crystal & space group & system & method & bulk modulus [GPa] \\
\hline
HfNbCN & P4/mmm & - & MACE-MPA-0 (machine-learned potential) & 308 \\
L12 MnZn$_3$ & - & in the unit cell of TiZn$_3$ & SevenNet-l3i5 (machine-learned potential) & 56 \\